DFT results

According to r2SCAN+U+rVV10, CsAgMoCl6 in P312 has a nearest neighbours (Mo–Cl) of 2.41 Å, a nearest neighbours (Ag–Cl) of 2.72 Å and a nearest neighbours (Cs–Cl) of 3.41 Å.

At the r²SCAN level, La2RuAg in P4/mmm shows an electrons per atom (filled shells, Ag 4d) of 9.8 and a band centre from the Fermi level (filled shells, Ag 4d) of -5.17 eV.